Simulation summary

At the DFT-HSE06 level, intermetallic Ti₃MoNi₂ [P4/mmm, tetragonal] shows a D(E) averaged from about 0.4 eV below to about 0.4 eV above EF of 0.741 states/eV per atom. According to optB86b-vdW, a Co(Fe) center in ruthenium iron phosphide (RuFeP₂) [Pmc2₁, orthorhombic] (site fraction 1/8) has a D(E) averaged from about 0.4 eV below to about 0.4 eV above EF of 0.495 states/eV per atom, a total spin magnetic moment of the cell of 0.005 Bohr magnetons and a largest single-site spin moment (m_max) of 0.003 Bohr magnetons. At the DFT-PBEsol level, an Oᵢ[0] center in intermetallic Y₃Zn [P4/mmm, tetragonal] (supercell of 32 atoms) shows a D(E) averaged from about 0.4 eV below to about 0.4 eV above EF of 1.168 states/eV per atom. At the DFT-r2SCAN level, a Cd(Al) center (next to 6 Al, 2 Pt and 6 Rh) in intermetallic Rh₅PtAl₆ [C2/m, monoclinic] (site fraction 1/18) shows a D(E) averaged from about 0.4 eV below to about 0.4 eV above EF of 0.319 states/eV per atom. At the DFT-r2SCAN level, a V(La)[0] center (next to 2 Ge, 1 P and 3 Te) in La₆GeP₂Te₃ [P-1, triclinic] (supercell of 36 atoms) (remark: doubtful: the average over energy may be far from the value at the Fermi level itself, and can even change the other way) shows a D(E) averaged from about 0.4 eV below to about 0.4 eV above EF of 0.328 states/eV per atom. At the DFT-PBEsol level, Mg6Pt5Au [P2/m] shows a D(E) averaged from about 0.4 eV below to about 0.4 eV above EF of 0.237 states/eV per atom. At the DFT-HSE06 level, a Nᵢ[0] center in Y₆PSe₃S₂ [C2/m, monoclinic] (supercell of 36 atoms) shows a D(E) averaged from about 0.4 eV below to about 0.4 eV above EF of 0.271 states/eV per atom. According to BLYP, copper zinc aluminum telluride (Cu₂ZnAlTe₄) [Fmm2, orthorhombic] has a D(E) averaged from about 0.4 eV below to about 0.4 eV above EF of 0.451 states/eV per atom. At the rev-vdW-DF2 level, an Al(Ta) center in AlB2-type TaB₂ [P6/mmm, hexagonal] (25% Al-doped) shows a D(E) averaged from about 0.4 eV below to about 0.4 eV above EF of 0.274 states/eV per atom. According to v2-sregTM, a Srᵢ[0] center in strontium molybdenum vanadium oxide (Sr₄MoVO₈) [Cmmm, orthorhombic] (supercell of 28 atoms) has a D(E) averaged from about 0.4 eV below to about 0.4 eV above EF of 0.251 states/eV per atom, a spin polarisation in the vicinity of the Fermi level of 63.62 %, a total spin magnetic moment of the cell of 7.271 Bohr magnetons and a largest single-site spin moment (m_max) of 1.569 Bohr magnetons. At the TM level, a Si(C) center (next to 4 Hf, 1 Nb and 1 Ta) in ordered HfTa₀.₅Nb₀.₅C₂ [I4/mmm, tetragonal] (site fraction 1/16) shows a D(E) averaged from about 0.4 eV below to about 0.4 eV above EF of 0.290 states/eV per atom. At the DFT-r2SCAN level, a V(Mg)[0] center in magnesium yttrium nitride (MgY₃N) [Pm-3m, cubic] (supercell of 40 atoms) shows a D(E) averaged from about 0.4 eV below to about 0.4 eV above EF of 0.755 states/eV per atom. According to r2SCAN+SOC, intermetallic Sr₂RhGa [R3m, rhombohedral] has a D(E) averaged from about 0.4 eV below to about 0.4 eV above EF of 0.713 states/eV per atom. According to optB88-vdW, a Mo(Nb) center in intermetallic NbV₂ [Fd-3m, cubic] (site fraction 1/8) has a D(E) averaged from about 0.4 eV below to about 0.4 eV above EF of 1.214 states/eV per atom. According to DFT-PBEsol, a Hᵢ[0] center in titanium gallium carbide (Ti₆Ga₂C) [P-62m, hexagonal] (supercell of 27 atoms) has a D(E) averaged from about 0.4 eV below to about 0.4 eV above EF of 0.819 states/eV per atom. At the DFT-HSE06 level, a neutral Zr-on-Te antisite (next to 2 Ti and 1 Zr) in a sheet of Zr2TiTe6 (27-atom cell) shows a D(E) averaged from about 0.4 eV below to about 0.4 eV above EF of 0.358 states/eV per atom. At the DFT-HSE06 level, a neutral C interstitial in Au7AgGa2Sb2 [I4/mmm] (24-atom cell) shows a D(E) averaged from about 0.4 eV below to about 0.4 eV above EF of 0.310 states/eV per atom. At the r2SCAN+D3(BJ)-ATM+SOC level, NbSi₇C₈ [P-4m2, tetragonal] shows a D(E) averaged from about 0.4 eV below to about 0.4 eV above EF of 0.262 states/eV per atom. At the DFT-r2SCAN level, a V(Y)[0] center (next to 2 Pt and 2 Se) in yttrium platinum selenide (Y₇Pt₂Se₂) [Imm2, orthorhombic] (supercell of 33 atoms) shows a D(E) averaged from about 0.4 eV below to about 0.4 eV above EF of 0.763 states/eV per atom. At the DFT-PBEsol level, Au3Bi3In2 [Pmmm] shows a D(E) averaged from about 0.4 eV below to about 0.4 eV above EF of 0.450 states/eV per atom. According to HISS, a V(Zr)[0] center (site 2 of 3) in Nb₂Zr₃CN₄ [Cm, monoclinic] (supercell of 30 atoms) has a D(E) averaged from about 0.4 eV below to about 0.4 eV above EF of 0.215 states/eV per atom. At the r2SCAN+rVV10 level, a Zn(Al) center in yttrium aluminum nitride (Y₃AlN) [Pm-3m, cubic] (site fraction 1/7) shows a D(E) averaged from about 0.4 eV below to about 0.4 eV above EF of 0.361 states/eV per atom. According to DFT-HSE06, Sc3AlN2 [P63/mmc] has a D(E) averaged from about 0.4 eV below to about 0.4 eV above EF of 0.263 states/eV per atom. At the r2SCAN+SOC level, GaSiTe₄ [I-4, tetragonal] shows a D(E) averaged from about 0.4 eV below to about 0.4 eV above EF of 0.564 states/eV per atom.